DFT results

Within HSE06-D3(BJ)//r²SCAN+rVV10 with a ωB97M-V cluster correction, the etch step (*O)SiF3 + H2O(g) → *OH + SiF3(OH)(g) (H2O breaking the last Si-O back bond; once the site has reacted with 2 HF) on α-cristobalite SiO₂(101) surface with a coverage of 4.9 F/nm² (cell area 1.63 nm²) (remark: r2SCAN+rVV10 missed its lab check on barriers) is found to have an activation barrier relative to the adsorbed reactants of 1.42 eV, a relative TS energy (separated reactants = 0) of 0.90 eV and a reverse barrier height measured from the adsorbed product state of 1.26 eV.

A Zn atom (bonded to 4 O; 3.42 Å from the defect) at interstitial H (charge -1; as H on metal; nearest metals Zn at 1.6 Å, In at 2.0 Å, Ga at 2.9 Å, Ga at 3.1 Å and In at 3.3 Å) in amorphous InGaZnO4 of low density (5.24 g/cm³) was studied in r2SCAN (remark: not checked against measurements; a learned potential made the glass; usually not the lowest form at this charge; without the cell's charged background, about 0.2 eV higher per unit of positive charge; with the core hole its sign may differ), where its initial-state ΔBE(Zn 1s) vs. the Zn mean in the defect-free film equals -0.77 eV and its defect-induced initial-state shift in the Zn 1s binding energy of the same atom equals -0.61 eV.